{"formula": "Si2ON2", "sg": "Cmc21, No. 36", "case": "C_Si, growth conditions chosen to minimise the dopant's formation energy, chemical potentials of 0 eV (C) and -1.69 eV (Si) referenced to the elements", "xc": "r²SCAN with HSE06 band edges", "remark": "not checked against measurements", "defect formation energy at the valence band maximum (q = 0) [eV]": 4.53, "defect formation energy at the valence band maximum (q = -1) [eV]": 9.88, "defect formation energy with E_F halfway between the VBM and CBM [eV]": 4.53}
{"formula": "Al3Lu", "sg": "Pm-3m, No. 221", "case": "Vac_Lu", "xc": "PBEsol + dilute-defect thermodynamics", "remark": "the same calculation in r2SCAN missed its lab check on diffusion in compounds", "effective formation energy at 300 °C in the stoichiometric crystal [eV]": 1.35, "apparent activation energy of defect formation at 300 °C for a 0.2 at.% Al excess [eV]": 0.15, "apparent activation energy of defect formation at 300 °C for a 0.2 at.% Lu excess [eV]": 2.90}
{"formula": "AlMe3 adsorbed on AlN(0001), with OH on three in four of the top Al atoms and H2O on the rest", "case": "non-dissociative adsorption, θ = 1.00 nm⁻²", "xc": "RPBE-D3//r²SCAN+rVV10", "remark": "not checked against measurements; the slab has an unscreened polarization field; the surface is metastable, as it has a lower form", "adsorption energy relative to ½ Al2Me6 [eV]": -0.60}
{"formula": "oxygen vacancy with incorporated hydrogen near the interface between amorphous HfO2 and the amorphous InGaZn4O7 beneath it", "case": "in the amorphous InGaZn4O7, 0.9 Å away from interface 2", "xc": "DFT-HSE06", "remark": "one site in one model; the passivant doesn't stay bonded at the defect", "total spin magnetization in charge state +2 [μ_B]": 1, "H–O bond length, the shortest bond of the H atom, in charge state +2 [angstrom]": 0.985, "IAO partial charge on H (charge state +2) [e]": 0.37, "Hirshfeld spin population of the most spin-polarized atom, In, charge state +2 [μ_B]": 0.36}
{"formula": "carbon–scandium neutral-atom pair in isolation", "case": "pair energy minus the sum of the isolated-atom energies, lowest state found", "xc": "scalar-relativistic CCSD(T)", "remark": "not checked against measurements", "energy relative to the separated atoms at R = 0.35 Å [eV]": 829.6, "energy relative to the separated atoms at R = 0.4 Å [eV]": 598.6, "energy relative to the separated atoms at R = 0.45 Å [eV]": 447.0, "energy relative to the separated atoms at R = 0.5 Å [eV]": 340.8, "energy relative to the separated atoms at R = 0.6 Å [eV]": 197.9, "energy relative to the separated atoms at R = 0.7 Å [eV]": 111.5}
{"formula": "amorphous InGaZnO4 (cooled at 3 K/ps)", "case": "In atom (neighbours O at 2.03, 2.11, 2.17 and 2.23 Å; H at 2.02 Å; nearest metal In at 3.14 Å; 2.02 Å from the defect) at an O vacancy holding one H (charge +1; as H on metal; the missing O was bonded to 3 In; nearest metals In at 2.1 Å, In at 2.1 Å, In at 2.2 Å, Zn at 2.9 Å and Ga at 3.4 Å)", "xc": "LAK on r²SCAN geometries", "remark": "such values missed their lab check, which had only other elements; a learned potential made the glass", "¹¹⁵In quadrupolar coupling constant C_Q [MHz]": 199, "η_Q": 0.48}
{"formula": "α-quartz SiO2", "case": "Fe_i, overall spin moment 3 μB when the defect charge is +1, 4 μB when it is 0, metastable arrangement when it is +1", "xc": "DFT-HSE06", "remark": "the carrier changes its orbital on the way; one vibration describes it poorly; from an extrapolated curve; such barriers missed their lab check, and real ones can be far lower", "classical electron-capture energy barrier from the crossing of the configuration-coordinate curves, initial charge +1 [eV]": 0.40, "Marcus electron-capture barrier, q = +1 [eV]": 0.17, "Marcus barrier for hole capture in charge state 0 [eV]": 0.78}
{"formula": "phosphosilicate glass (P/Si molar ratio 0.125, simulated as Si32P4O74)", "case": "one Ne atom, closest guest–host pair Ne···O at 2.41 Å, in one cell's bottleneck, bounded by a ring of 10 Si, 1 P and 11 O and centred 2.21 Å from the nearest atom of the glass without the guest", "xc": "PBE0-D3(BJ) on r²SCAN+rVV10 geometries", "remark": "not checked against measurements; the glass is a bond-switching model", "activation energy for permeation, from the gas phase to the top of the easiest path through the glass [eV]": 0.38, "diffusion barrier (highest point on the lowest-barrier path through the glass, relative to the lowest-energy site) [eV]": 0.47}
{"formula": "AlCl2* + CuI* → AlCl2I* + Cu* on θ-CuAl2(001) (Al termination)", "xc": "harmonic transition-state theory on RPBE//rev-vdW-DF2", "remark": "the surface itself rearranges; the saddle is only one stage's, and another may be higher; DFT didn't follow the whole path", "log₁₀(k_−1/s⁻¹), reverse step, per site with θ = 1 for each reacting adsorbate, T = 300 °C": 9.2}
{"formula": "gas-phase dissociative electron attachment e⁻ + SiH3CH2SiH2Me → SiH3CH2SiHCH3⁻ + H", "case": "parent molecule: 1,3-disilabutane", "xc": "r²SCAN-D4//ωB97X-D3(BJ)", "remark": "not checked against measurements", "thermodynamic energy threshold E_thr at 0 K [eV]": 2.65}
{"formula": "bare (0001) face of ruthenium", "case": "1,2-ethanedithiol adsorbed, 1.01 nm² surface unit cell", "xc": "transition-state theory on optB88-vdW//r²SCAN+rVV10", "remark": "not checked against measurements", "Arrhenius activation energy of molecular desorption at 250 °C [eV]": 2.29, "log10 of the rate constant for non-dissociative desorption in s⁻¹ at 150 °C": -8.1, "log10 of the rate constant for non-dissociative desorption in s⁻¹ at 250 °C": -2.9, "log10 of the rate constant for non-dissociative desorption in s⁻¹ at 350 °C": 0.7, "log10 of the rate constant for non-dissociative desorption in s⁻¹ at 450 °C": 3.2}
{"formula": "β-Si3N4 (0001) with surface densities of 6.0 nm⁻² for NH2 and 6.0 nm⁻² for NH", "case": "Si atom (in Cl5Si2; bonded to 3 Cl and Si) of the adsorbed product of the step N-H* + Si2Cl6 → N-Si(SiCl3)Cl2* + HCl (SiCl3 = trichlorosilyl), adsorption density 0.67 nm⁻²", "xc": "PBEsol ΔSCF on r²SCAN+rVV10 geometries", "remark": "its lab check passed, but had no case like this; the product may have lower forms", "Si 2p3/2 binding energy (referenced to the vacuum level of the adsorbate-free surface, calibrated to one measured line) [eV]": 107.27, "Si 2p3/2 relative binding energy (substrate line set to zero) [eV]": 2.72}
{"formula": "cyclo[CH2CH2CHCHCH] adsorbed on Al-terminated Al3Ta(110)", "xc": "rev-vdW-DF2", "minimum adsorbate–surface C–Al distance [angstrom]": 2.19, "r_max(C–C), adsorbate-internal bonds [angstrom]": 1.56}
{"formula": "O dangling bond (backed by one Si) near the interface of SiO2 on Si0.75Ge0.25(001) strained to Si", "case": "in the amorphous SiO2, 5.4 Å away from interface 1", "xc": "DFT-HSE06", "remark": "one site in one model; shallow levels aren't counted", "stable charge state across the Si0.75Ge0.25 band gap [e]": -1}
{"formula": "gas-phase dissociative electron attachment e⁻ + GeMe3(NMe2) → GeMe3⁻ + NMe2", "xc": "B2GP-PLYP-D3(BJ)//ωB97X-D3(BJ)", "remark": "not checked against measurements", "thermodynamic energy threshold E_thr at 0 K [eV]": 2.12}
{"formula": "GaAs(100)-(2×2), ending in As dimers with one H each", "case": "etch step *AsH + HBr(g) → Br (on 2 Ga) + *AsH-H (HBr splitting its H-Br bond), surface unit cell of 1.28 nm²", "xc": "r²SCAN+rVV10", "r(As-H) at the TS, bond formed [angstrom]": 1.70, "interatomic Br-H distance in the activated complex (bond cleaved by the reaction) [angstrom]": 1.83, "lower bound on the barrier's imaginary frequency along the reaction coordinate at the transition state [cm⁻¹]": 223}